crystal  symmetry  case  theory  remark  effective mass of electrons [m₀]
Al4SiO8  C2/m  -  DFT-PBEsol  -  0.40
NiWO4  P2/c  under biaxial strain of +2% in the (010) plane  DFT-PBEsol  doubtful: the gap is so narrow that the bands may be inverted  0.81
Sc2ZnSnN4  Pm  -  DFT-r2SCAN  -  0.20
MgPb4SSe4  I4/m  -  DFT-PBEsol  -  0.19
NaSr2Ca2B3N6  Fmmm  -  revTPSS  -  0.38
MgZn3O4  Cm  -  LAK  -  0.26
Rb3NbO4  I-42m  +4.5% biaxial strain in the (100) plane  DFT-PBEsol  -  0.58
Sc3InN4  C2/c  +3% biaxial strain in the (001) plane  rev-vdW-DF2  -  0.43